With MEAM (force field), we obtain for Ni₃Al₄ (space group C2/m) (uniaxial strain ∥ [010]: +1%) (remark: doubtful: it relaxed to a cell whose proportions differ from the given one's by over 8%) a strain-induced change in total energy of 0.529 meV/atom and a uniaxial stress (tension positive) of 1.211 GPa.
With LDA, we obtain for Ba₂ZnBiSb (space group Ima2) ((100) in-plane biaxial strain of -1.2%) a strain-induced change in total energy of 3.092 meV/atom and a mean in-plane stress σ∥ (positive = tensile) of -1.252 GPa.
Calculations on MnP-type NiGe (-2.4% biaxial strain parallel to (100), zero out-of-plane strain) with PBEsol (remark: doubtful) yield a strain-induced change in total energy of 17.86 meV/atom.
Calculations on ZrRuSi (space group P6̄2m) ((0001) in-plane biaxial strain of -3%) with PET-OMAD-S (machine-learned potential) yield a strain-induced change in total energy of 22.45 meV/atom and a mean in-plane stress σ∥ (positive = tensile) of -8.238 GPa.
With PET-OMAD-S (machine-learned potential), we obtain for an isolated sheet of BiSbSe₃ (-2% uniaxial strain along the shortest lattice vector) a strain-induced change in total energy of 1.698 meV/atom and a 2D uniaxial stress σ (positive in tension) of -0.985 N/m.
With PBEsol, we obtain for Sc₂InN₃ (space group C2/m) (applied [001]–[010] shear of +3%) a strain-induced change in total energy of 4.917 meV/atom and a τ of 4.505 GPa.
Calculations on MgO (uniaxial strain ∥ [111]: -0.8%) with r2SCAN yield a strain-induced change in total energy of 0.780 meV/atom and a uniaxial stress (tension positive) of -2.931 GPa.
Calculations on an isolated sheet of ordered Sn₀.₅Si₀.₅SSe (both in-plane lattice constants changed by +1.5%) with MACE-MPA-0 (machine-learned potential) yield a strain-induced change in total energy of 5.516 meV/atom and an average in-plane stress σ2D (+ tensile, − compressive) of 1.506 N/m.